r2SCAN+rVV10 gives tetragonal Ag6 S8 Ta1 V1 (P-4m2) a vibrational Helmholtz energy A_vib at 50 K of 34 meV/atom, a vibrational Helmholtz energy A_vib at 100 K of 28 meV/atom, a vibrational Helmholtz energy A_vib at 200 K of 6 meV/atom, a vibrational Helmholtz energy A_vib at 298 K of -27 meV/atom, a vibrational Helmholtz energy A_vib at 600 K of -168 meV/atom and a vibrational Helmholtz energy A_vib at 1000 K of -415 meV/atom.
DFT-r2SCAN predicts that trigonal Bi1 I1 Ni1 O6 (P-31c) has a vibrational Helmholtz energy A_vib at 50 K of 65 meV/atom, a vibrational Helmholtz energy A_vib at 100 K of 63 meV/atom, a vibrational Helmholtz energy A_vib at 200 K of 53 meV/atom, a vibrational Helmholtz energy A_vib at 298 K of 35 meV/atom, a vibrational Helmholtz energy A_vib at 600 K of -54 meV/atom and a vibrational Helmholtz energy A_vib at 1000 K of -229 meV/atom.
DFT-r2SCAN gives hexagonal Au1 S2 V1 (P63/mmc) a vibrational Helmholtz energy A_vib at 50 K of 47 meV/atom, a vibrational Helmholtz energy A_vib at 100 K of 43 meV/atom, a vibrational Helmholtz energy A_vib at 200 K of 28 meV/atom, a vibrational Helmholtz energy A_vib at 298 K of 4 meV/atom, a vibrational Helmholtz energy A_vib at 600 K of -110 meV/atom and a vibrational Helmholtz energy A_vib at 1000 K of -318 meV/atom.
DFT-r2SCAN predicts that tetragonal HgCd(SCN)4 (cadmium mercury thiocyanate) (I-4) has a vibrational Helmholtz energy A_vib at 50 K of 82 meV/atom, a vibrational Helmholtz energy A_vib at 100 K of 77 meV/atom, a vibrational Helmholtz energy A_vib at 200 K of 59 meV/atom, a vibrational Helmholtz energy A_vib at 298 K of 33 meV/atom, a vibrational Helmholtz energy A_vib at 600 K of -84 meV/atom and a vibrational Helmholtz energy A_vib at 1000 K of -290 meV/atom.
r2SCAN+rVV10 predicts that tetragonal Ag1 Ga1 Se4 Si1 (I-4) has a vibrational Helmholtz energy A_vib at 50 K of 31 meV/atom, a vibrational Helmholtz energy A_vib at 100 K of 26 meV/atom, a vibrational Helmholtz energy A_vib at 200 K of 4 meV/atom, a vibrational Helmholtz energy A_vib at 298 K of -29 meV/atom, a vibrational Helmholtz energy A_vib at 600 K of -172 meV/atom and a vibrational Helmholtz energy A_vib at 1000 K of -420 meV/atom.
DFT-r2SCAN gives triclinic Ca2Nb2O7 (calcium pyroniobate) (P-1) a vibrational Helmholtz energy A_vib at 50 K of 66 meV/atom, a vibrational Helmholtz energy A_vib at 100 K of 64 meV/atom, a vibrational Helmholtz energy A_vib at 200 K of 54 meV/atom, a vibrational Helmholtz energy A_vib at 298 K of 36 meV/atom, a vibrational Helmholtz energy A_vib at 600 K of -56 meV/atom and a vibrational Helmholtz energy A_vib at 1000 K of -232 meV/atom.
r2SCAN+U gives tetragonal Ge1 In1 O6 W1 (P42nm) a vibrational Helmholtz energy A_vib at 50 K of 73 meV/atom, a vibrational Helmholtz energy A_vib at 100 K of 72 meV/atom, a vibrational Helmholtz energy A_vib at 200 K of 64 meV/atom, a vibrational Helmholtz energy A_vib at 298 K of 50 meV/atom, a vibrational Helmholtz energy A_vib at 600 K of -28 meV/atom and a vibrational Helmholtz energy A_vib at 1000 K of -187 meV/atom.
DFT-r2SCAN predicts that orthorhombic Fe1 Mn5 (Cmmm) has a vibrational Helmholtz energy A_vib at 50 K of 35 meV/atom, a vibrational Helmholtz energy A_vib at 100 K of 32 meV/atom, a vibrational Helmholtz energy A_vib at 200 K of 17 meV/atom, a vibrational Helmholtz energy A_vib at 298 K of -9 meV/atom, a vibrational Helmholtz energy A_vib at 600 K of -131 meV/atom and a vibrational Helmholtz energy A_vib at 1000 K of -352 meV/atom.
DFT-r2SCAN predicts that monoclinic C6 Ta1 Ti5 (C2/m) has a vibrational Helmholtz energy A_vib at 50 K of 81 meV/atom, a vibrational Helmholtz energy A_vib at 100 K of 81 meV/atom, a vibrational Helmholtz energy A_vib at 200 K of 76 meV/atom, a vibrational Helmholtz energy A_vib at 298 K of 65 meV/atom, a vibrational Helmholtz energy A_vib at 600 K of -2 meV/atom and a vibrational Helmholtz energy A_vib at 1000 K of -143 meV/atom.
DFT-r2SCAN predicts that yavapaiite-type BaGe(PO4)2 (C2/m) has a vibrational Helmholtz energy A_vib at 50 K of 92 meV/atom, a vibrational Helmholtz energy A_vib at 100 K of 90 meV/atom, a vibrational Helmholtz energy A_vib at 200 K of 82 meV/atom, a vibrational Helmholtz energy A_vib at 298 K of 68 meV/atom, a vibrational Helmholtz energy A_vib at 600 K of -6 meV/atom and a vibrational Helmholtz energy A_vib at 1000 K of -155 meV/atom.
DFT-r2SCAN predicts that cubic Mg1 S2 (Pa-3) has a vibrational Helmholtz energy A_vib at 50 K of 46 meV/atom, a vibrational Helmholtz energy A_vib at 100 K of 45 meV/atom, a vibrational Helmholtz energy A_vib at 200 K of 33 meV/atom, a vibrational Helmholtz energy A_vib at 298 K of 13 meV/atom, a vibrational Helmholtz energy A_vib at 600 K of -91 meV/atom and a vibrational Helmholtz energy A_vib at 1000 K of -287 meV/atom.
DFT-r2SCAN predicts that alpha-potassium yttrium tungstate has a vibrational Helmholtz energy A_vib at 50 K of 68 meV/atom, a vibrational Helmholtz energy A_vib at 100 K of 67 meV/atom, a vibrational Helmholtz energy A_vib at 200 K of 56 meV/atom, a vibrational Helmholtz energy A_vib at 298 K of 38 meV/atom, a vibrational Helmholtz energy A_vib at 600 K of -52 meV/atom and a vibrational Helmholtz energy A_vib at 1000 K of -226 meV/atom.
r2SCAN+U gives GdFeO3-type bismuth manganite a vibrational Helmholtz energy A_vib at 50 K of 52 meV/atom, a vibrational Helmholtz energy A_vib at 100 K of 50 meV/atom, a vibrational Helmholtz energy A_vib at 200 K of 37 meV/atom, a vibrational Helmholtz energy A_vib at 298 K of 16 meV/atom, a vibrational Helmholtz energy A_vib at 600 K of -88 meV/atom and a vibrational Helmholtz energy A_vib at 1000 K of -283 meV/atom.
r2SCAN+rVV10 gives monoclinic Ag1 Se4 Sr2 Y1 (P2/m) a vibrational Helmholtz energy A_vib at 50 K of 20 meV/atom, a vibrational Helmholtz energy A_vib at 100 K of 13 meV/atom, a vibrational Helmholtz energy A_vib at 200 K of -15 meV/atom, a vibrational Helmholtz energy A_vib at 298 K of -55 meV/atom, a vibrational Helmholtz energy A_vib at 600 K of -221 meV/atom and a vibrational Helmholtz energy A_vib at 1000 K of -500 meV/atom.
DFT-r2SCAN predicts that monoclinic Cr2 Na2 S6 Ti1 (C2/m) has a vibrational Helmholtz energy A_vib at 50 K of 41 meV/atom, a vibrational Helmholtz energy A_vib at 100 K of 39 meV/atom, a vibrational Helmholtz energy A_vib at 200 K of 26 meV/atom, a vibrational Helmholtz energy A_vib at 298 K of 3 meV/atom, a vibrational Helmholtz energy A_vib at 600 K of -110 meV/atom and a vibrational Helmholtz energy A_vib at 1000 K of -317 meV/atom.
r2SCAN+rVV10 predicts that CdPtCl6 (P-31c) has a vibrational Helmholtz energy A_vib at 50 K of 33 meV/atom, a vibrational Helmholtz energy A_vib at 100 K of 29 meV/atom, a vibrational Helmholtz energy A_vib at 200 K of 9 meV/atom, a vibrational Helmholtz energy A_vib at 298 K of -22 meV/atom, a vibrational Helmholtz energy A_vib at 600 K of -158 meV/atom and a vibrational Helmholtz energy A_vib at 1000 K of -396 meV/atom.